Calculated properties

- OH-terminated α-cristobalite SiO2(101) bearing 4.9 single Si–OH groups per square nanometer, C atom (bonded to H, O and 2 C; one of 4 alike) of intact adsorbed Hf(OiPr)4, adsorbed at an areal density of 0.61/nm²: r²SCAN ΔSCF on r²SCAN+rVV10 geometries (remark: its lab check passed, but had no case like this; at best metastable, as a reacted form is lower) C 1s BE (vs. E_vac of the adsorbate-free surface, one-point calibration to experiment) 291.61 eV